formula	system	functional	Bader charge on Al for defect charge state q = +2 [e]	Bader charge on Al for defect charge state q = 0 [e]	Bader charge on Al for defect charge state q = -1 [e]	Bader charge on Al for defect charge state q = -2 [e]
cubic La2O3	Al_La, substitutional on Wyckoff letter d (multiplicity 24), surrounded by 6 oxygen atoms averaging 2.45 Å away	r²SCAN	2.56	2.55	2.55	1.54